When Ga₂S₂Se (I4₁md) is calculated with r2SCAN meta-GGA, the density is 3.768 g/cm³, the lattice constant a is 6.899 Å, the lattice constant c is 10.47 Å and the mean distance from Se to its 2 nearest neighbours is 2.352 Å.